DFT results

Ga,F-codoped polar orthorhombic ZrO2 (Pca2₁) with Ga on 12.5% of cation sites and F on 6.25% of anion sites, σ = 0, single SQS configuration, Zr28Ga4O60F4 by DFT-LDA (remark: not checked against measurements) => lattice constant a 5.229 Å, lattice constant b 4.988 Å, lattice constant c 5.030 Å
β′-AgZn by RPBE => lattice constant a 3.2279 Å [lab value: a = 3.162 Å (CsCl type (B2))]
rock salt-type GaN:Ca,Zr (25% Ca, 25% Zr, relative to all cations), σ = 0, single SQS configuration, Ga24Ca12Zr12N48 by DFT-LDA (remark: not checked against measurements) => lattice constant a 4.516 Å
rs-Al0.75Sc0.25N doped with 2.08 cation% Mg and 2.08 anion% O, σ = 0, single SQS configuration, Al35Sc12MgN47O by GGA-PBEsol (remark: not checked against measurements) => lattice constant a 4.176 Å
cubic Laves phase ScIr2 by r²SCAN (remark: the lattice has imaginary phonons at 295 K in one or more functionals) => lattice constant a 7.359 Å [lab value: a = 7.346 Å (C15 Cu2Mg type)]
La-substituted Al0.67Sc0.33N in the zinc blende structure, with a La cation site fraction of 12.5%, σ = 0, single SQS configuration, Al26Sc16La6N48 by DFT-LDA (remark: not checked against measurements) => lattice constant a 4.627 Å
β′-CuZn by r²SCAN => lattice constant a 2.918 Å [lab value: a = 2.94 Å (β-brass, CsCl type, 298 K)]
layered hexagonal AlN doped with 16.7 cat% Ga, held flat, σ = 0, single SQS configuration, Al40Ga8N48 by r²SCAN => lattice constant a 3.296 Å, lattice constant c 4.229 Å
zb-GaN:Zn,Zr with Zn on 4.17% and Zr on 4.17% of cation sites, σ = 0, single SQS configuration, Ga44Zn2Zr2N48 by r²SCAN (remark: not checked against measurements) => lattice constant a 4.524 Å
anatase cell of 8 TiO2 units in which lanthanum replaces 1 of the titanium atoms and fluorine replaces 1 of the oxygen atoms, lowest-energy config. found, stress σ = 0, s.g. P1, ideal anatase axes a ≤ b by GGA-PBEsol (remark: not checked against measurements; functionals give different space groups) => lattice constant a 3.775 Å, lattice constant b 3.790 Å, lattice constant c 10.310 Å, volume per formula unit 36.86 Å³, largest deviation of a cell angle from 90° 1.2 degrees